DFT (r2SCAN) run on hexagonal Fe6GaGe (space group No. 187), -2% equibiaxial strain in (0001) finished: unit-cell edge length a = 5.066 Å, lattice parameter c = 4.268 Å, volumetric mass density = 8.356 g/cm3, avg. NN distance rNN = 2.468 Å, minimum first-shell coordination distance d_min of Ge = 2.534 Å, d_max from Ge to its first coordination shell = 2.616 Å
hybrid DFT (HSE06) run on Na3GaI4 (space group I4/mmm), +3% uniaxial strain along [110] finished: unit-cell edge length a = 6.596 Å, lattice parameter c = 13.04 Å, volumetric mass density = 3.787 g/cm3, avg. NN distance rNN = 3.243 Å, minimum first-shell coordination distance d_min of Na = 3.202 Å, d_max from Na to its first coordination shell = 3.298 Å